Calculated properties

* V₂CoPt₆ (space group Fmmm): r²SCAN absolute value of eQV_zz/h at the cobalt nucleus 33.6 MHz, highest zero-field quadrupole resonance frequency of the Co nuclei 7.19 MHz
* Sc2MgTiC (space group P4/mmm): r²SCAN principal EFG component Vzz at the Sc site -8.06 ×10²¹ V/m², EFG asymmetry parameter η at the Sc site 0.10, absolute value of eQV_zz/h at the scandium nucleus 42.9 MHz, highest zero-field quadrupole resonance frequency of the Sc nuclei 9.18 MHz, principal EFG component Vzz at the Mg site 0.45 ×10²¹ V/m², EFG asymmetry parameter η at the Mg site 0.34
* UAuSi (space group P-6m2): r²SCAN largest sphere-integrated spin magnetic moment 2.53 Bohr magnetons
* AcSeI (space group P4/nmm): r2SCAN+rVV10 shifted to the HSE06 gap refractive index extrapolated to infinite wavelength 2.29, electronic dielectric constant 5.25, index of refraction n for 589 nm light 2.40, birefringence in the long-wavelength limit 0.064, Δn at 589 nm 0.083, Abbe value 16